Calculated properties

| Formula | Functional | Remark | Segregation energy from the same defect in bulk MoSi2 (negative if bound) [eV] |
|---|---|---|---|
| diffusion of the interstitial H along the (211) twin boundary in C11b MoSi2 | PBEsol | not checked against measurements | -0.73 |